First-principles data

HISS+SOC gives Ta<sub>3</sub>In (P4/mmm) (+2.4% (100) biaxial strain) a lowest optical-branch frequency at the BZ center (negative for an imaginary mode) of 107.5 cm⁻¹.

DFT (PBEsol) predicts that ZrMgSi (P-6m2) has a product of resistivity and electron mean free path, averaged over directions of 15.81 10⁻¹⁶ Ω m², a ρλ figure of merit for basal-plane transport of 31.02 10⁻¹⁶ Ω m², a ρ<sub>0</sub> × λ (∥ c) of 7.984 10⁻¹⁶ Ω m², a Poisson's ratio (Hill) of 0.303, a longitudinal sound velocity v<sub>l</sub> (polycrystalline) of 5.889 km s⁻¹ and a transverse acoustic velocity v<sub>T</sub> in polycrystalline form of 3.131 km s⁻¹.

PET-OMat-S (machine-learned potential) gives B<sub>4</sub>N<sub>3</sub>P (P3m1) an elastic modulus C<sub>44</sub> of 216.9 GPa, a Poisson's ratio (Hill) of 0.323 and a Vickers hardness predicted by an empirical model of 15.74 GPa.

DFT (PBEsol) predicts that Sn<sub>2</sub>Pb<sub>3</sub>Si<sub>3</sub> (Cmm2) (-1% (001) biaxial strain) has a volume per atom of 30 Å³/atom.

DFT-LDA gives LaYP<sub>2</sub> (P4/mmm) an E<sub>form</sub> of -1.6 eV/atom.

r2SCAN meta-GGA gives In<sub>4</sub>AlP<sub>5</sub> (Imm2) a static dielectric constant ε<sub>0</sub> of 12.

PET-OMat-S (machine-learned potential) predicts that Gd3RhZn2 (P4/mmm) has an E<sub>form</sub> of -0.5 eV/atom.

AM05 predicts that Pb<sub>2</sub>SiGe<sub>3</sub> (Cm) (pressurized to 6 GPa) has a density of electronic states g(E) within roughly 0.2 eV on either side of the Fermi level of 0.081 states/eV per atom.